Simulation summary

Crystal & Symmetry & Case & Functional & Result & expt. \\
\hline
FeNi7 & Fm-3m & - & DFT (r2SCAN) & theoretical density 9.07 g/cm3; decomposition energy (negative if stable) 17 meV atom⁻¹; energy of cohesion 4.71 eV/atom; D(E_F) 0.85 per eV per atom & - \\
Rb8Na16Sb8Se31S & No. 8 & - & HSEsol & magnetic moment 0.00 μB/atom & - \\
BiCuS & No. 1 & - & DFT (r2SCAN) & formation energy -0.17 eV/atom & - \\
TcCo5In2 & No. 139 & - & DFT (r2SCAN) & shear elastic modulus 75 GPa; Young's modulus 194 GPa & - \\
TaV2C2 & P-3m1 & no spin & DFT (r2SCAN) & average volume per atom 11.2 Å^3/atom & - \\
L21 Co2FeSi & - & (110) surface, sites: 1 & RPA, on RPBE's structures & RPA adsorption energy of F -0.21 eV & - \\
Mg2Ag3 & No. 139 & - & r²SCAN+rVV10 & average volume per atom 17.6 Å^3/atom & - \\
Mg2Ga2Se3S2 & No. 164 & - & DFT (r2SCAN) & computed energy gap 1.11 eV & - \\
gadolinium oxyorthosilicate & No. 62 & (210) surface & DFT (r2SCAN) & ionization potential (IP) 6.35 eV & - \\
CsMo3Se3 & No. 176 & neutral point defect V_Se, in the selenium-rich limit & DFT (r2SCAN) & E_f 3.34 eV & - \\
MgSbF5 & No. 15 & - & r²SCAN+rVV10 & average volume per atom 13.9 Å^3/atom & - \\
B3 aluminum antimonide & - & - & r²SCAN+rVV10 & theoretical density 4.23 g/cm3; decomposition energy (negative if stable) -238 meV atom⁻¹; energy of cohesion 3.51 eV/atom & density = 4.26 g/cm³ (cubic, 298 K), cohesive energy = 165 kcal/mol, or 3.58 eV per atom (zincblende) \\
Ba4VN4 & No. 2 & - & r²SCAN, for its lowest face & γ_s 0.35 J m⁻²; WF 2.26 eV & - \\
Nb3B2 & P4/mbm & interstitial Zn & DFT (r2SCAN) & change in total magnetic moment of the cell on adding one Zn atom 0.00 μB & - \\
NbCd7Sn8Sb8As8 & No. 1 & - & r²SCAN+rVV10 & K_0 50 GPa & - \\
MnAl2Si & No. 136 & - & DFT (r2SCAN) & theoretical density 3.76 g/cm3; decomposition energy (negative if stable) 86 meV atom⁻¹; energy of cohesion 3.93 eV/atom & - \\
Ag8Ga7TiO16 & R-3m & - & hybrid DFT (HSE06) & computed energy gap 0.35 eV & - \\
SrICl & No. 62 & - & r²SCAN+rVV10 & formation energy -2.47 eV/atom & - \\
InSbTe3 & No. 160 & - & r²SCAN+rVV10 & shear elastic modulus 11 GPa; Young's modulus 29.3 GPa & - \\
Mg2Cu3Zn & No. 166 & - & DFT (r2SCAN) & average volume per atom 14.4 Å^3/atom & - \\
CsCl-type ScAu & - & - & r²SCAN with the RPA's correction & mean formation energy of a set of vacancies (RPA-corrected) 1.36 eV & - \\
Bi3TaO7 & No. 2 & neutral point defect V_O & DFT (r2SCAN) & ΔM_tot per vacancy 0.00 μB & - \\
Sc2Ge3O9 & No. 193 & - & r²SCAN, of the electrons alone, at long wavelengths & optical anisotropy Δn 0.069; refractive index 1.878 & - \\
PbMg15Se8S8 & No. 42 & - & r²SCANh & magnetic moment 0.00 μB/atom & - \\
Ho2Pd2Pb & No. 127 & (201) surface & the study of adsorption in HSE06 (starting from r²SCAN's structures) & H adsorption energy (HSE06) -0.57 eV; N adsorption energy (HSE06) -0.14 eV; E_ads(H) − E_ads(N) (HSE06) -0.436 eV & - \\
Eu3Ge5 & No. 189 & (11-21) surface & DFT (r2SCAN) & surface formation energy 0.70 J m⁻² & - \\
AgSn2As3 & Cc & (11-1) surface & RPBE & surface formation energy 0.32 J m⁻² & - \\
Nb2N3 & No. 62 & - & a learned potential, on slabs that it relaxed and DFT didn't & area-weighted surface energy of the Wulff shape (MLIP-relaxed slabs, no DFT relaxation) 2.22 J m⁻²; area fraction of the dominant facet family in the Wulff shape (MLIP-relaxed slabs, no DFT relaxation) 28 %; Wulff shape flatness (MLIP-relaxed slabs, no DFT relaxation) 1.11; elongation of the equilibrium crystal shape from slabs relaxed with a machine-learned potential rather than DFT 1.03; sphericity Ψ of the Wulff construction from slabs optimized with a machine-learned interatomic potential and not with DFT 0.93 & - \\
MnGeI4 & No. 12 & - & hybrid DFT (HSE06) & computed minimum direct band gap 2.93 eV & - \\
Ba3Sb2S7 & No. 15 & - & r²SCAN+rVV10 & theoretical density 4.21 g/cm3; decomposition energy (negative if stable) -18 meV atom⁻¹; energy of cohesion 4.28 eV/atom & - \\
InGa15Ge8S8 & No. 5 & - & r²SCANh & computed fundamental gap including spin–orbit effects 1.59 eV; theoretical density 4.66 g/cm3; decomposition energy (negative if stable) 15 meV atom⁻¹ & - \\
Nb2Fe3Al & P63/mmc & (0001) surface & DFT (r2SCAN) & surface formation energy 2.54 J m⁻² & - \\